formula  symmetry  case  method  computed electronic band gap [eV]
Sr₂GeTe₅  Cm, #8  -  HSE  0.00
Ti4ZnCoN2  Amm2  -2.4% biaxial strain in the (010) plane  r²SCAN  0.00